rev-vdW-DF2 run on bilayer of α-In2Se3-type In2S3 (fourfold side down) on α-In2Se3-type In2S3 (fourfold side up) in AcBbA AbBcA stacking, 4 GPa pressure applied perpendicular to the layers, first letter is the lowest site, anion sites in capitals (remark: not checked against measurements; a layer's own planes slip at some shifts, so it may keep its form only by symmetry) finished: energy (enthalpy) relative to AcBbA BcCaB stacking = 329.03 meV per unit cell, interlayer spacing between the facing atomic planes = 3.246 Å